## Sr2MnCu3Ge4 (No. 21), Ta(Sr), 1 out of 6
GGA-PBEsol results
remark: doubtful
total spin moment ms of the cell: 8.627 μB

## Ru4Ta3NbC6 (P1)
HSEsol results
DOS near EF (about ±0.4 eV): 0.279 states/eV per atom

## In4Ga4SeTe7 (No. 6), Al(Ga) (site 2 of 4), 1 out of 8
r2SCAN+D3(BJ) results
ΔE_sub: -0.08 eV

## Cs6Na3Ir3O2Cl16 (P1), close pair
optPBE-vdW results
total spin moment ms of the cell: 2.001 μB
largest atomic spin magnetic moment: 0.889 μB

## HP-bismuth trioxide, Pd(Bi) (5-fold site), 12.5% Pd doping
r²SCAN results
total spin moment ms of the cell: 1 μB
largest atomic spin magnetic moment: 0.511 μB

## HBiSe2O6 (No. 9), isolated sheet, 1L nanosheet
rVV10 results
remark: doubtful
electron affinity (EA): 2.56 eV

## CsMgAgS2 (Cmme)
r2SCAN-L results
calculated band gap Eg: 2.67 eV

## TiTaN (No. 156)
GGA-PBEsol results
DOS near EF (about ±0.4 eV): 0.328 states/eV per atom

## Zr2PdGe2 (No. 127)
r²SCAN results
remark: doubtful: the average over energy may be far from the value at the Fermi level itself, and can even change the other way
DOS near EF (about ±0.2 eV): 0.436 states/eV per atom

## TaW (Fd-3m), (311) surface, 5.8 Å film
HSE results
calculated band gap Eg: 0.00 eV

## silver metaborate (No. 122), P(O), 1 out of 16
DSH results
remark: doubtful: the moment doesn't fit the electron count, so bands are partly filled on this k-mesh
calculated largest gap near EF: 1.607 eV
calculated energy of the lowest unoccupied state relative to the highest occupied state: 0.000 eV
total spin moment ms of the cell: 0.500 μB
largest atomic spin magnetic moment: 0.116 μB

## La5B2N4O2 (P-1), neutral O vacancy, 26-atom cell
HSE12s results
DOS near EF (about ±0.4 eV): 0.222 states/eV per atom

## tantalum disulphide (No. 166), In(Ta), 1 out of 8
optB88-vdW results
DOS near EF (about ±0.4 eV): 0.422 states/eV per atom

## AuAlS2 (No. 84)
mTASK results
average electron effective mass: 0.58 mₑ

## MgPb7S8 (No. 12)
r²SCAN results
avg. distance from S to its 6 NNs: 2.952 Å

## Ta15BiGa8C8 (No. 156)
TM results
DOS near EF (about ±0.4 eV): 0.355 states/eV per atom

## Cu4Si2SeS5 (Cm)
DFT-LDA results
remark: doubtful: it includes the strain energy of another functional's geometry
mixing enthalpy with respect to Cmc21 Cu2SiS3 and Cmc21 Cu2SiSe3: 0.445 meV per atom

## Ti7CuAl6 (P2/m), Mg substituting for Ti (site 2 of 4), 1 in 14
r²SCAN results
unit cell dimension a: 6.890 Å
b lattice parameter: 2.823 Å
c-axis lattice parameter: 11.62 Å
average distance from the impurity site to the 12 nearest atoms: 2.853 Å
relative change in volume per atom: 0.712 %

## HfIr2In (100) (No. 139), 8.6 Å thick
r²SCAN results
γ_surf: 2.13 J/m^2

## MgMn2F6 (10-11) (No. 148), 9.2 Å thick
HSE results
electron affinity (EA): 2.54 eV

## BaAlSnH, film with its surfaces parallel to the (11-20) planes, roughly 11 angstroms thick, using the ordered phase's crystallographic axes, outermost hydrogen atoms replaced by fluorine
GGA-PBEsol results
electron affinity (EA): 3.47 eV

## ordered Ta2.5Nb0.5S4 (No. 6)
PET-MAD-S 1.6 (machine-learned potential) results
bulk modulus B: 94 GPa

## BaAgBi (P4/nmm), (100) surface, 10.0 Å film
r2SCAN+D3(BJ)-ATM results
γ_surf: 0.68 J/m^2

## Ca2IrRhGa (No. 5)
GGA-PBEsol results
θD from the mean sound velocity: 284.4 K